| Formula | Case | Theory | Remark | Harm. freq. [cm⁻¹] |
|---|---|---|---|---|
| hydroxylated (-111) face of monoclinic-phase HfO2 with singly coordinated OH at 2.3 nm⁻² and bridging OH at 2.3 nm⁻² | band of the torsion of OH bonded to Hf (mixed with the Hf-O stretch of OH bonded to Hf; one mode per cell) at the reacting site before the step O-H* + AlMe3 → O-AlMe2* + CH4, A_cell = 1.3 nm² | r²SCAN+rVV10 | such values missed their lab check in r2SCAN+rVV10 | 533 |